Calculated properties

Formula & System & Method & Remark & ¹⁷O QCC (C_Q) [MHz] \\
\hline
amorphous InGaZnO4 of low density (5.53 g/cm³) & O atom (bonded to 2 In and 1 Zn; 3.54 Å from the defect) at interstitial H (charge +1; as a hydroxyl; nearest metals In at 2.6 Å, In at 2.6 Å, Ga at 2.8 Å, Zn at 3.1 Å and In at 3.1 Å) & HSE06 on r2SCAN geometries & such values missed their lab check; a learned potential made the glass; includes a lasting rearrangement of the glass & 5.70 \\